- Si–O bond cleavage at Si(OH)₂-O in the Si(OH)₂O(SiH₂O) ring (a cluster model of strained SiO₂) by H₃PO₄ in aqueous solution, 3 further explicit waters, etchant at 1 mol/L, associative path: LC-ωPBE-D3(BJ)/SMD//B3LYP-D4 (remark: this method missed its lab check; no saddle was found, so a constrained structure stands in for it) Gibbs free energy of TS2 (Si–O bond cleavage with 3 H transfers) relative to the separated reactants at 25 °C 8.2 kJ/mol